Simulation summary

When w-BN (strained +2.25% in shear between [1-100] and [11-20]) is calculated with HSE06 hybrid DFT, the wavenumber of the lowest-lying optical phonon at the Brillouin zone centre (negative if imaginary) is 486.6 cm⁻¹.